Simulation summary

Si(100)-(2×1) with H-Si-Si-H surface dimers (one H per dimer atom), reaction Si-H* + SiMe3(NMe2) → Si-SiMe3* + HNMe2 (SiMe3(NMe2) = (dimethylamino)trimethylsilane), 1.18 nm² surface unit cell
functional: r2SCAN+rVV10
remark: this method missed its lab check on barriers
surface reaction barrier starting from the adsorbed state: 1.22 eV
energy of the transition state with respect to the separated reactants: 0.77 eV

amorphous In-Ga-Zn oxide (In:Ga:Zn = 2:1:1), In atom (bonded to 4 O and 1 H; to 6 O without the defect; 2.10 Å from the defect) at an O vacancy holding one H (charge +1; as H on metal; the missing O was bonded to 2 In and 1 Ga; nearest metals In at 2.1 Å, In at 2.4 Å, Zn at 2.6 Å, Ga at 2.7 Å and Zn at 3.1 Å)
functional: DFT (r2SCAN)
remark: not checked against measurements; a learned potential made the glass; without the cell's charged background, about 0.2 eV higher per unit of positive charge; with the core hole its sign may differ
In 1s binding energy shift without final-state effects, relative to the In average in the defect-free film: 0.32 eV
In 1s binding energy shift in the initial-state approximation, relative to the same atom without the defect: 0.20 eV

gaseous SeOF2, name: difluorooxoselenium
functional: binary-encounter-Bethe (BEB) theory on Hartree-Fock orbitals with an ωB97M-V threshold
remark: not checked against measurements
total electron-impact ionization cross section at 200 eV: 5.36 Å²
total electron-impact ionization cross section at 500 eV: 3.48 Å²
total electron-impact ionization cross section at 1000 eV: 2.20 Å²

Ir (#225), unsupported 0.67-nm-thick nanosheet with (111) faces, made, slab of 3 atomic layers, ordered H adlayer (7.8 atoms/nm²) on the top surface
functional: PBEsol on rescaled r2SCAN geometries
remark: not checked against measurements
surface binding energy per adsorbed H atom with respect to ½ H2 (negative if favourable, not ZPE-corrected): -0.62 eV

pristine Cu(111), ordered monolayer of the phosphonic acid C12H27O3P (R-PO(OH)2 → RPO3H* + ½ H2, R = dodecyl), surface density 4.55 molecules per nm², 1 in each cell
functional: BEEF-vdW on rev-vdW-DF2 geometries
remark: not checked against measurements
SAM formation energy per molecule vs the unfunctionalized surface and gas-phase precursor (negative if exothermic): -1.45 eV
bare-substrate work function: 4.98 eV

first intermediate in the aqueous cleavage of the Ge-Ge bond of Ge(GeH3)(SiH3)(OH)-GeH3 (a cluster model of SiGe) by OH⁻, 3 further explicit waters, etchant at 1 mol/L, associative path; at this point: adduct
functional: ωB97M-V/SMD//B3LYP-D4
Ge–Ge(leaving group) Wiberg bond index: 0.96
IAO atomic charge at the Ge centre: 0.42 e
partial charge on the leaving germanium from intrinsic atomic orbital analysis: 0.26 e

Al(EtCp)Cl2 adsorbed on Al/Ni-terminated NiAl(110)
functional: rev-vdW-DF2
d_min(Al–Ni), adsorbate Al to surface Ni: 2.31 Å
shortest adsorbate-surface Al-Al bond length: 3.00 Å
d_min(Cl–Al), adsorbate Cl to surface Al: 2.49 Å
maximum C-C bond length within the adsorbate: 1.53 Å
r(Al–C) within the adsorbate: 2.03 Å
longest intra-adsorbate Al-Cl bond length: 2.30 Å

α-cristobalite SiO2(101) with 4.9 single silanols per nm², reaction O-HfI3* + H2O → O-HfI2(OH)* + HI (co-reactant's ligand exchange; following O-H* + HfI4 → O-HfI3* + HI; the grafted Hf is bonded to one O and one OH of the surface), 1.63 nm² cell
functional: RPBE//r2SCAN+rVV10
remark: not checked against measurements
reactant adsorption energy (negative if bound): -0.78 eV
reaction energy from separated reactants to separated products: -0.04 eV
reaction energy from separated reactants to adsorbed products, before desorption: 0.03 eV
E_des (product): -0.07 eV

amorphous Si3N4 with 4.3 NH2 and 4.3 NH per nm², reaction NH2* + benzaldehyde → N=C7H6* + H2O, 1.16 nm² cell, gas at 10 Pa
functional: transition-state theory on rev-vdW-DF2//r2SCAN+rVV10
remark: this method missed its lab check on sticking probabilities; its edge-sharing tetrahedra may be unusually reactive; one patch of a glass that a learned potential made; the saddle may be that of another motion; the slab has a lower form; with estimated vibrations
base-10 logarithm of the unimolecular rate constant from the adsorbed state in s⁻¹ at 250 °C: -4.4

dissociative electron attachment to gas-phase Te(SiH3) giving SiH3⁻ and Te
functional: r2SCAN-D4//ωB97X-D3(BJ)
remark: not checked against measurements
thermochemical threshold at 0 K: 1.33 eV

zinc-blende GaAs (F-43m), B on Ga's site
functional: hybrid DFT (HSE06)
only thermodynamically stable charge state: 0.00 e

BeCu (#221)
functional: DFT-PBEsol
remark: not checked against measurements
ballistic-limit conductance per cross-sectional area, current crossing the (001) plane: 1.15 ×10¹⁵ S/m²
ballistic-limit conductance per cross-sectional area, current crossing the (110) plane: 1.17 ×10¹⁵ S/m²
ballistic-limit conductance per cross-sectional area, current crossing the (111) plane: 1.23 ×10¹⁵ S/m²
mean ballistic G/A, averaged over all planes: 1.19 ×10¹⁵ S/m²

gas-phase electron-impact dissociative ionization e + SnFCl → SnF⁺ + Cl + 2e
functional: PBE0-D3(BJ)//ωB97X-D3(BJ)
remark: not checked against measurements
thermochemical threshold at 0 K: 11.31 eV

wurtzite Ga0.75Sc0.25N doped with O (6.25% of anion sites), charge-compensated by cation vacancies (2.08% of cation sites), no applied stress, one SQS realization with cell contents Ga35Sc12N45O3
functional: DFT (r2SCAN)
remark: not checked against measurements
kt^2: 6.8 %

penetration of atomic fluorine into the silicon-terminated (112) surface of tetragonal-phase MoSi2, from the most stable adsorbed state of F to its most stable absorbed state at depth ≤ 2.15 Å, at 1.2 atoms/nm²
functional: r2SCAN+rVV10 on rescaled rev-vdW-DF2 geometries
remark: not checked against measurements; the saddle leads to a state with a displaced host atom
energy barrier for the entire pathway, neglecting zero-point vibrational energy: 5.18 eV

a free-standing (100) film of 6 cation layers cut from rutile (P42/mnm) TiO2, 2×2 cell, with 3 H2O taken up on each face per 54 Å² cell
functional: PBEsol on r2SCAN+rVV10 geometries
remark: not checked against measurements; these methods wrongly put other TiO2 phases below rutile
energy relative to bulk rutile (P42/mnm) and isolated H2O at 0 K: -37.9 meV per cation